DFT results

transition-state theory on HSE06-D3(BJ)//r2SCAN+rVV10 gives the etch step (*Si)Si(OH)3 + HCl(g) → *SiH + SiCl(OH)3(g) (HCl breaking the last Si-Si back bond) on Si(111), with one H on each top Si atom (1.15 nm² cell) (remark: r2SCAN+rVV10 missed its lab check on barriers) a log10 of the elementary-step rate per free surface site in s⁻¹ from the gas at p = 1 Torr and T = 25 °C of -14.9, a log10 of the elementary-step rate per free surface site in s⁻¹ from the gas at p = 1 Torr and T = 250 °C of -7.8, a log10 of the elementary-step rate per free surface site in s⁻¹ from the gas at p = 1 Torr and T = 600 °C of -3.9, a log10 of the forward rate constant (s⁻¹) at 25 °C, starting from the adsorbed reactant of -11.3, a log10 of the forward rate constant (s⁻¹) at 250 °C, starting from the adsorbed reactant of -1.6 and a log10 of the forward rate constant (s⁻¹) at 600 °C, starting from the adsorbed reactant of 3.5.

transition-state theory on r2SCAN+rVV10 gives the etch step (*O)Si(CH3)3 + HF(g) → *OH + SiF(CH3)3(g) (HF breaking the last Si-O back bond) on α-cristobalite SiO2(101) with 4.9 single silanols per nm² (1.63 nm² cell) (remark: this method missed its lab check on barriers; a lower path may exist) a log10 of the elementary-step rate per free surface site in s⁻¹ from the gas at p = 1 Torr and T = 250 °C of -5.2, a log10 of the elementary-step rate per free surface site in s⁻¹ from the gas at p = 1 Torr and T = 600 °C of -2.2, a log10 of the forward rate constant (s⁻¹) at 25 °C, starting from the adsorbed reactant of -11.6, a log10 of the forward rate constant (s⁻¹) at 250 °C, starting from the adsorbed reactant of -1.0 and a log10 of the forward rate constant (s⁻¹) at 600 °C, starting from the adsorbed reactant of 4.6.